DFT results

r2SCAN+rVV10 gives La/Sb co-substituted rutile TiO2 (1 La and 1 Sb per 16 f.u., each replacing one Ti) (lowest-energy arrangement identified, zero stress, space group P1, ideal rutile cell setting with a ≤ b) (remark: not checked against measurements; the rutile cell is partly reconstructed; the rutile cell can't hold a distortion that may lower it) a lattice parameter along the a axis of 4.630 Å, a lattice parameter b of 4.632 Å, a c-axis length of 3.029 Å, a cell volume divided by the number of formula units of 32.48 Å3 and a maximum lattice angle deviation from 90° of 0.4 degrees.
r2SCAN predicts that interstitial F in MoSi2 in I4/mmm (most stable site, F next to 1 Si and 1 Mo, F taken from F2 gas) (remark: not checked against measurements) has a solution energy without ZPE correction of 2.34 eV and a heat of solution with zero-point correction of 2.38 eV.
HISS gives the Al-S pair (Al_Si–S_Si) in Si-I (total magnetization (μB): 0 for q = +1, 1 for q = 0) (remark: such values missed their lab check) a vertical PL energy, conduction band electron captured by the defect at q = +1 of 0.17 eV, a vertical photoionization energy for electron emission from charge state 0 of 0.71 eV, a vertical PL energy, valence band hole captured by the defect at q = 0 of 0.71 eV and a vertical absorption energy for exciting a valence band electron to the defect at charge +1 of 1.25 eV.
r2SCAN on HSE06 geometries predicts that Cr at the Zr position (Cr_Zr) in monoclinic ZrO2 (charge 0, spin 1, about C1 symmetry, nucleus: O with 1 Cr at 1.80 Å and 2 Zr at 2.15 to 2.20 Å, 1.8 Å from the atom with the most spin) has a ¹⁷O quadrupole coupling constant of -2.85 MHz and a spin-up minus spin-down electron count in the atom's Voronoi cell of -0.025 electrons.
harmonic transition-state theory on optB88-vdW//rev-vdW-DF2 predicts that the reaction AlH3(N(CH3)3)* → AlH3* + N(CH3)3* on Al-terminated γ-TiAl(110) precovered with 7.3 Br per nm² (slab area 1.37 × 10⁻¹⁴ cm² per cell) (remark: the same calculation in rev-vdW-DF2 missed its lab check on clean surfaces' barriers; the layer has a lower arrangement that the search missed; the barrier may be too high, as the path starts above the reactants' lowest state; the saddle has no imaginary mode on a rigid slab; the surface itself rearranges; counts from the reactant's rearranged layer; the top may be too high, as its layer is in a higher form than the reactant's; may include a further rebuilding of the surface; any barrier to entering the layer is left out; may be too fast, as any rise to the separated fragments isn't counted) has a log10 of the reactive sticking probability at 300 °C, assuming no blocking by the layer of 0.0.
RPBE on rescaled r2SCAN geometries predicts that a freestanding 0.77-nm-thick (010)-oriented thin film of RhSi in Pnma (5-layer slab) (remark: functionals differ widely on its moments) has a Fermi-level DOS per atom of 0.660 states/(eV atom).
r2SCAN predicts that an O atom (bonded to 2 Ga and 1 Zn; to 2 Ga and 2 Zn without the defect; 2.71 Å from the defect) at interstitial H (charge -1; as H on metal; nearest metals Ga at 1.7 Å, Zn at 1.8 Å, Ga at 2.7 Å, Ga at 3.1 Å and In at 3.2 Å) in a-In–Ga–Zn–O with cation ratio In:Ga:Zn = 2:3:1 (remark: such values missed their lab check; a learned potential made the glass; usually not the lowest form at this charge) has a C_Q (e²qQ/h) of ¹⁷O of 4.85 MHz and a quadrupolar asymmetry parameter ηQ of 0.82.
HSE06 ΔSCF on r2SCAN+rVV10 geometries gives a surface O atom (bonded to 2 Hf, and to Si of the adsorbate; level with the adsorbate-free surface's top heavy atom) beside intact adsorbed SiF4 on bare monoclinic HfO2(-111) (coverage 0.76 per nm²) (remark: its lab check passed, but had no case like this; at best metastable, as a reacted form is lower) a BE(O 1s) relative to E_vac of the surface prior to adsorption (single-line experimental calibration) of 536.35 eV and an O 1s core-level shift with respect to the substrate line of 0.87 eV.